| formula | space group | system | theory | volume [Å³/atom] |
|---|---|---|---|---|
| orthorhombic ordered Ge₀.₂₅Si₀.₇₅O₂ | No. 65 | ε_biax = +0.5% in the (001) plane | MACE-MPA-0 (machine-learned potential) | 8.5 |